When interstitial Na in wurtzite GaN (P63mc) (charge +1, no free-carrier scattering, 1e20 defects/cm³, averaged over directions) is calculated with HSE06 (partly with r2SCAN force constants) + T-matrix and Boltzmann transport (remark: the same calculation in r2SCAN missed its lab check on dopants that give free carriers; the defect's scattering is probably a little low), the relative lowering of the 300 K lattice thermal conductivity is 39 % and the 300 K thermal resistivity rise due to defects is 2.6 m K/kW. When Te on Ge's site in diamond-cubic Ge (Fd-3m) (charge +1, 1 unpaired electron, no free-carrier scattering, 1e20 defects/cm³) is calculated with r2SCAN + T-matrix and Boltzmann transport (remark: this method missed its lab check on dopants that give free carriers; leaves out scattering by the defect's spin or reorientation; sensitive to a small gap between the defect's levels), the relative lowering of the 300 K lattice thermal conductivity is 37 % and the 300 K thermal resistivity rise due to defects is 9.9 m K/kW.